Hf3Zr2C2N3 (Cm), +3% biaxial strain in the (100) plane by LAK -> density of states within about 0.2 eV of the Fermi energy 0.241 states/eV per atom
corundum-type dititanium trioxide (R-3c), +1.5% uniaxial strain along [0001] by DFT (LDA) (remark: doubtful) -> density of states within about 0.2 eV of the Fermi energy 0.452 states/eV per atom
Lu2Cu9Cr3As7 (Pm) by DFT-PBE -> net magnetization 0.2 μB per atom
As2OTe2 (P4/nmm) by DFT-PBE -> formation energy -0.1 eV per atom
VTaC2 (P4/mmm) by r2SCAN+rVV10 -> density of states within about 0.2 eV of the Fermi energy 0.479 states/eV per atom, mean Fermi speed 5.449 10⁵ m/s
Mg2ZnSTe2 (P3m1) by HSE06@PBE -> theoretical minimum direct energy gap 1.291 eV
MgSnZn2O4 (P-42m), +0.8% uniaxial strain along [001] by MACE-MPA-0+D3(BJ) (machine-learned potential) -> atomic volume 14 A^3/atom
rutile magnesium difluoride (P42/mnm), -1% biaxial strain in the (001) plane by DFT (LDA) -> E(ε) − E(0) 1.348 meV atom⁻¹, mean in-plane normal stress in the tension-positive convention -2.043 GPa
ZrCuSi2 (P4/nmm) by DFT-PBE -> atomic volume 16 A^3/atom
PbGe11 (P3m1) by DFT-PBEsol -> theoretical VBM–CBM gap 0.0 eV
diindium trioxide (P-3m1) by PW91 -> theoretical VBM–CBM gap 0.5 eV; vs experimental value: In2O3 (bixbyite): optical gap 3.7 eV (onset of strong direct absorption, not the fundamental gap, optical absorption)
Zr3N2O3 (Cmcm), -1% uniaxial strain along [001] by DFT-PBEsol -> E(ε) − E(0) 1.187 meV atom⁻¹, tension-positive uniaxial stress -2.616 GPa